At the r2SCAN level, the (110) facet of AlCu₂Pd (F4̄3m, cubic) (t_film = 6.3 Å) shows a workfunction of 4.79 eV.

At the r²SCAN+rVV10 level, a lead-on-tungsten substitution (Pb_W) in tungstenite (WS₂) (P6₃/mmc, hexagonal) (substituted fraction x = 1/8) (remark: doubtful: the moment doesn't fit the electron count, so bands are partly filled on this k-mesh) shows a net spin magnetic moment per cell of 1.019 μB and a largest local magnetic moment (spin contribution) of 0.185 μB.

According to N12, the (100) surface of Ta3Mo (C2/m) (13.8 Å film) (remark: doubtful: it includes the strain energy of another functional's geometry) has a surface formation energy of 2.89 J m-2.

At the PET-OMAD-S (machine-learned potential) level, La2IrPd (Fm-3m) shows a V/N of 22.8 Å^3/atom.